Simulation summary

Crystal & Case & Method & Remark & Binding energy (positive if bound) relative to 2 separate atoms of interstitial H 2.8 Å into the amorphous SiO2 (Fermi level at the VBM of orthorhombic Hf0.5Zr0.5O2) [eV] \\
\hline
near-interface O vacancy complexed with 2 H atoms at o-Hf0.5Zr0.5O2(100)/a-SiO2 & 5.7 Å into the amorphous SiO2 from interface 1 & HSE06 & one site in one model; includes a wider rearrangement of the stack; the passivant doesn't stay bonded at the defect; not checked against measurements & -2.82 \\